{"formula": "tetragonal CNNbTa", "sg": "I-4m2", "xc": "PBEsol", "remark": "doubtful: the cell and its end members may not have kept one structure", "energy of mixing from Nb2CN and Ta2CN in the P4/mmm structure [meV/atom]": -7.071}
{"formula": "sinoite (N2OSi2)", "case": "Cu_i (q = 0) center, 30-atom cell", "xc": "PBEsol", "largest shift of a host atom [Å]": 0.168}
{"formula": "rhombohedral AsBrZn2", "sg": "R3m", "case": "(11-20) surface plane, 10.1 Å film", "xc": "HSE06", "electron affinity [eV]": 3.72}
{"formula": "tetragonal Al2CeGa2", "sg": "I4/mmm", "xc": "PBE", "net moment [μB per atom]": 0.14}